Computed values

r2SCAN gives Sc2OsAg (space group Fm-3m) a formation energy of -0.39 eV/atom.